First-principles data

The band of the wag of NH2 bonded to Si (mixed with the Si-N stretch of NH2 bonded to Si; 2 modes per cell) at the reacting site after the step N-H* + HfCl4 → N-HfCl3* + HCl on Si(100)-(2×1), with one NH2 and one H on each dimer, and every NH2 on the same side of the row (1.2 nm² cell) was studied in PBEsol (remark: not checked against measurements; the product may have lower forms), where its infrared intensity (per cell, field normal to the surface) equals 40 km/mol.